Within MACE-MPA-0 (machine-learned potential), ScGaAl6N8 [F-43m] is found to have a heat of formation of -1.3 eV atom⁻¹.

Within HSE06@PBE, Na3Ag2Cl5 [C2/m] is found to have a computed widest DOS gap near the Fermi level E_F of 4.147 eV and a computed HOMO-LUMO energy gap ΔE_HL of 4.147 eV.

molybdenum mononitride [P6₃/mmc] was studied in DFT (PBE) (remark: doubtful: it includes the strain energy of another functional's geometry), where its heat of formation equals -0.4 eV atom⁻¹. Measurements on MoN (phase not stated) find a formation enthalpy of -17 kcal/mol.

Neutral interstitial O in Th₂SiGeO₈ [I-4m2] (pure-element reservoirs, 48-atom supercell) was studied in MACE-MPA-0+D3(BJ) (machine-learned potential), where its E_f equals 1.4 eV.

Within DFT (PBEsol), the (11-20) CoPtCu surface [P3m1] (4.0 Å thick film) is found to have a density of states within about 0.2 eV of the Fermi energy of 1.264 states/eV per atom, a spin polarization ratio near the Fermi energy of -62.17 % and a maximum atom-resolved spin moment of 2.006 μB.

Within DFT (PBEsol), a neutral Al vacancy in wurtzite AlN [P63mc] (under -0.5% of biaxial strain in the (0001) plane, 36-atom cell) is found to have a mean outward NN displacement Δr around the defect of 0.181 angstrom and a maximum host-atom displacement Δr_max of 0.217 angstrom.

Within DFT (PBE), the (100) orthorhombic magnesium silicon nitride surface [Pna2₁] (8.0 Å thick film) is found to have a mean nearest-neighbor separation of 1.773 angstrom, a film thickness measured between the outermost atomic centers of 6.390 angstrom and a minimum distance between any two atoms of 1.651 angstrom.

The (001) surface of Ru3Ga4 [C2/m] (4.8 Å film) was studied in DFT (PBE) (remark: doubtful: it includes the strain energy of another functional's geometry), where its surface energy γ equals 1.3 J m-2.